DFT results

## ordered TiSe0.5S0.5 (Pmm2, no. 25), bromine at the sulfur position, biaxial ε∥ = +1.2% in (010) ∥ {11-20}_hex of the parent lattice, 1 of every 8
LDA results
lattice parameter along the a axis: 3.258 Å
cell parameter along the b axis: 3.284 Å
cell parameter along the c axis: 5.748 Å
average nearest-neighbor distance at the 6-coordinate dopant site: 2.549 Å
relative change in mean atomic volume: 0.682 %

## ordered NaCl0.6Br0.4 (C2/m, no. 12), (001) facet, film thickness 12.8 Å
PBE results
electron affinity χ: 2.12 eV

## ordered Hg0.4Zn0.6S (R3m, no. 160)
rVV10 results
remark: doubtful: it includes the strain energy of another functional's geometry
E_form: -0.55 eV atom⁻¹

## NaFeO2 (C2/m, no. 12), silver at the sodium position, substitution level 1/8
PBEsol results
remark: doubtful: the moment doesn't fit the electron count, so bands are partly filled on this k-mesh
net magnetic moment of the simulation cell (spin only): 0.667 μ_B
largest local spin magnetic moment μ_spin: 3.735 μ_B

## TiNbCo4 (F-43m), neutral Co-on-Ti antisite, 24-atom cell
PBE results
remark: doubtful
net magnetic moment of the simulation cell (spin only): 7.903 μ_B

## AlIr (R-3m), (11-20) surface, 7.0 Å film
LDA results
remark: doubtful
electronic density of states near the Fermi level (within about 0.2 eV): 0.667 states/eV per atom

## Bi7SbTe12 (R3m, no. 160)
LDA results
E_form: -0.21 eV atom⁻¹

## Zr2Ti2NbN5 (C2/m, no. 12)
r²SCAN results
electronic density of states near the Fermi level (within about 0.2 eV): 0.372 states/eV per atom